Formula & Case & Theory & Remark & Result \\
\hline
cubic SrTiO3 (Pm-3m) with W on 3.7% of the Ti sites (6.2×10²⁰ cm⁻³) & periodic array of neutral dopants, at the undoped r2SCAN lattice, no spin-orbit coupling & TASK on r²SCAN geometries & not checked against measurements & dopant-induced energy shift of the lowest-lying state split from the valence-band edge -0.208 eV; spectral weight of the lowest sublevel of the split valence band edge 17 %; doping shift ΔE$_v$ of the second-lowest-energy component of the split VB edge -0.049 eV; spectral weight carried by the second-lowest component of the split valence band maximum 82 % \\
wurtzite ZnO doped with 8.33% Ca on the cation sites & (0001) film under -2% biaxial strain, one quasirandom Zn$_{44}$Ca$_4$O$_{48}$ supercell, lowest of the unconstrained polarization-reversal paths found, 48 f.u. reversed & r2SCAN meta-GGA & not checked against measurements & barrier height for polarization switching 58.1 meV per formula unit \\